DFT results

F6 Rb2 Sn1 (P3̄m1, No. 164) by r²SCAN, of the electrons alone, at long wavelengths => refraction index 1.449, optical birefringence 0.015
Cd1 Ge1 Te4 Tl2 (I4̄2m, No. 121) by r²SCAN, of the electrons alone => refraction index 3.460, optical birefringence 0.088